Simulation summary

[r2SCAN] zinc uranate (ZnUO₄) [Cmmm, orthorhombic]: formation energy = -2.7 eV/atom